Computed values

G0W0 from r²SCAN + r²SCAN relaxation energies gives Au on Hf's site in HfZrO4 (space group P-1) (an ordered alloy) (remark: spin-orbit coupling matters here, and is left out; less sure for a partly filled d or f shell; a charge may not be stable; the host's gap may be too narrow; not converged with the cell's size; not checked against measurements) a charge-state transition level (2-/-) referenced to the VBM of 3.26 eV and a charge-state transition level (3-/2-) referenced to the VBM of 3.30 eV.
detailed balance with unit sticking on rev-vdW-DF2 gives HCl/NiSi(111) with mixed Ni/Si termination (remark: this method missed its lab check on binding energies) a desorption rate constant at 200 °C, log10(k/s⁻¹) of 11.5, a desorption rate constant at 300 °C, log10(k/s⁻¹) of 11.9 and a desorption rate constant at 400 °C, log10(k/s⁻¹) of 12.1.
r²SCAN+rVV10 gives the 5-cation-layer free-standing (111) slab of cubic P-43m HfO<sub>2</sub> (at -3% biaxial strain, bare, held to its symmetry) (remark: not checked against measurements; keeps its phase only while its symmetry is held) an avg. bond length (cation layer no. 1 from the +P surface) of 2.161 Å, an avg. bond length (cation layer no. 2 from the +P surface) of 2.145 Å, an avg. bond length (cation layer no. 3 from the +P surface) of 2.148 Å, an avg. bond length (cation layer no. 4 from the +P surface) of 2.146 Å and an avg. bond length (cation layer no. 5 from the +P surface) of 2.153 Å.
r²SCAN with HSE06 band edges predicts that a P substitutional on Ti (P<sub>Ti</sub>) in anatase TiO<sub>2</sub> (growth conditions chosen to minimise the dopant's formation energy, chemical potentials of 0 eV (P) and -3.21 eV (Ti) referenced to the elements) (remark: not checked against measurements) has a defect formation energy at the valence band maximum (q = +1) of -1.35 eV, a defect formation energy at the valence band maximum (q = -1) of 6.59 eV and a defect formation energy at mid-gap of 0.46 eV.
r²SCAN+rVV10 gives HfCl<sub>4</sub> on Si(111) terminated by one F atom per surface Si atom (coverage 0.87 per nm², reacted: split into HfFCl3 (with F from the surface, on F) and Cl (on Si), 1 Hf-Cl bond opened) (remark: not checked against measurements; an idealized termination; other products may be lower) a ΔE<sub>ads</sub>, reactive, from the gas phase (exothermic < 0) of -0.49 eV.
HSE06 on r²SCAN geometries gives an O atom (bonded to 1 In, 1 Ga and 2 Zn; 3.80 Å from the defect) at interstitial H (charge -1; as a hydroxyl; nearest metals Zn at 2.4 Å, Zn at 2.5 Å, In at 2.6 Å, In at 2.6 Å and In at 2.7 Å) in amorphous mixed oxide of indium, gallium and zinc in the atomic proportions 2:1:3 (remark: such values missed their lab check; a learned potential made the glass; metals trap two of the electrons, and in HSE06 such forms are almost never as stable as charge +1; includes a lasting rearrangement of the glass; the sign means little, as η is near 1) a C_Q (e²qQ/h) of ¹⁷O of 2.09 MHz.
DD-r²SCAN predicts that a complex of a F substitutional on O and a Ge vacancy (F<sub>O</sub>–V<sub>Ge</sub>) in alpha-quartz GeO<sub>2</sub> (space group P3<sub>1</sub>21, no. 152) (lowest-energy configuration for each charge state) (remark: not checked against measurements) has a defect relaxation volume in charge state -1 at E<sub>F</sub> = E<sub>VBM</sub> of -16.5 Å3, a defect relaxation volume in charge state -1 at E<sub>F</sub> = E<sub>CBM</sub> of -24.1 Å3, a dΔE_f/dε for (001) in-plane biaxial strain (positive in tension), q = -1, ε<sub>F</sub> = 0 at the VBM of 110 meV/%, a minimum ∂E<sub>form</sub>/∂ε over orientations, uniaxial tension along [100] with lateral relaxation, charge state -1, Fermi level at E<sub>v</sub> of -22 meV/% and a max ∂E<sub>form</sub>/∂ε for [100] uniaxial stress, tension positive, maximum taken over orientations, charge state q = -1, ε<sub>F</sub> = VBM of 118 meV/%.
HSE06 (relaxed in HSE06) predicts that N on O's site in amorphous In-Ga oxide (In:Ga = 1:1) (at an O site originally bonded to Ga at 1.89 Å, Ga at 1.92 Å, In at 2.16 Å, Ga at 2.20 Å) (remark: a learned potential made the glass; not checked against measurements, and a related check on crystals missed; one site in one model) has an incorporation energy of ½N<sub>2</sub> into the O vacancy (initial charge 0, final charge -1, Fermi energy at the CBM, negative if exothermic) of 0.48 eV and an incorporation energy of ½N<sub>2</sub> into the O vacancy (initial charge +2, final charge -1, Fermi energy at the CBM, negative if exothermic) of 0.63 eV.
transition-state theory on CCSD(T)//PBE0-D3(BJ) gives the gas-phase reaction BMe2(NHtBu) → BMe2(NH2) + Me2C=CH2 (remark: not checked against measurements) a base-10 logarithm of the high-pressure limiting rate constant (in s⁻¹) at 200 °C of -24.1, a base-10 logarithm of the high-pressure limiting rate constant (in s⁻¹) at 300 °C of -17.4 and a base-10 logarithm of the high-pressure limiting rate constant (in s⁻¹) at 400 °C of -12.7.
r²SCAN-D4//ωB97X-D3(BJ) gives the gas-phase dissociative electron attachment e⁻ + CF3SH → CF3S⁻ + H (parent molecule: trifluoromethanethiol) (remark: not checked against measurements) a 0 K thermochemical threshold energy of 0.51 eV.
r²SCAN + SOC gives Rh<sub>3</sub>W (space group P6<sub>3</sub>/mmc, no. 194) (relaxed using the r2SCAN functional) a ballistic conductance per unit area across the (0001) plane of 0.756 ×10¹⁵ S/m², a ballistic conductance per unit area across the (10-10) plane of 0.631 ×10¹⁵ S/m², a ballistic conductance per unit area across the (11-20) plane of 0.622 ×10¹⁵ S/m² and a ballistic conductance per unit area across the (10-11) plane of 0.768 ×10¹⁵ S/m².
HSE06 on r²SCAN geometries gives an O atom (bonded to 1 In, 1 Ga and 2 Zn; 2.67 Å from the defect) at an O vacancy (charge +2; the missing O was bonded to 2 In and 2 Ga; nearest metals Ga at 2.2 Å, In at 2.3 Å, Ga at 2.3 Å, In at 2.7 Å and Zn at 3.0 Å) in glassy InGaZnO<sub>4</sub> (remark: such values missed their lab check; a learned potential made the glass; includes a lasting rearrangement of the glass; the sign means little, as η is near 1) a C_Q (e²qQ/h) of ¹⁷O of -2.75 MHz.